compound  system  theory  remark  result
InGaZnO4 (amorphous, quench rate = 3 K/ps)  O atom (bonded to 2 In and 2 Ga; to 1 In, 2 Ga and 1 Zn without the defect; 2.03 Å from the defect) at an O vacancy (charge +2; the missing O was bonded to 3 In; nearest metals In at 2.2 Å, In at 2.3 Å, In at 2.4 Å, Zn at 2.8 Å and Ga at 3.4 Å)  LAK on r2SCAN geometries  such values missed their lab check; a learned potential made the glass; includes a lasting rearrangement of the glass  ¹⁷O quadrupole coupling constant (C_Q) 2.91 MHz
amorphous oxide with a metal composition of In:Ga:Zn = 3:1:2  O atom (bonded to 1 In, 1 Ga and 2 Zn at 1.84 to 2.13 Å), defect-free, quenched sample 2  r2SCAN  such values missed their lab check; a learned potential made the glass  ¹⁷O quadrupole coupling constant (C_Q) -2.23 MHz; quadrupolar asymmetry parameter η_Q 0.21